DFT results

Q: What does HSE06 hybrid DFT give for a single vacancy (V_{Ge}) in diamond-cubic germanium (Fd-3m, no. 227) (at the measured lattice, charge -2, spin 1, about C3v symmetry, nucleus: Ge with 3 Ge at 2.49 to 2.51 Å, with the most spin, mean of 3 alike) (remark: the ground state is unsure; probably depends on the cell's size; sensitive to the k-mesh; the isotropic part lacks core polarization)?
A: The a_iso(⁷³Ge) is -96.3 MHz and the ⁷³Ge anisotropic hf coupling A_aniso (A∥ = A_iso + 2A_aniso) is -4.90 MHz.

Task: estimate the PBEsol on HSE06 geometries result for the fluorine interstitial (F_{i}) in zinc-blende SiGe (an ordered alloy, charge 0, spin 1/2, about Cs symmetry, nucleus: Ge with 4 Si at 2.38 to 2.41 Å, 3.27 Å from the atom with the most spin, mean of 2 alike) (remark: this charge is never the stable one; the isotropic part lacks core polarization).
Answer: a_iso(⁷³Ge) -13.8 MHz and ⁷³Ge anisotropic hf coupling A_aniso (A∥ = A_iso + 2A_aniso) 0.07 MHz